{"formula": "pristine amorphous HfO2", "case": "reaction Ru(EtCp)2 → Ru(EtCp)* + EtCp* (Ru(EtCp)2 = bis(ethylcyclopentadienyl)ruthenium), 1.19 nm² cell, gas at 10 Pa", "xc": "transition-state theory on r²SCAN+rVV10", "remark": "this method missed its lab check on sticking probabilities; a lower path may exist; crowded by its periodic images; one patch of a glass that a learned potential made", "k_B T² d ln k/dT for the reaction from the adsorbed state at 250 °C [eV]": 2.40, "lg(A/s⁻¹) for the forward reaction of the adsorbed reactant, T = 250 °C": 13.2, "log10 of the forward rate constant from the adsorbed state (s⁻¹) at 250 °C": -9.9, "log10 of the forward rate per site in s⁻¹ at 250 °C, ignoring the reverse reaction": -10.2}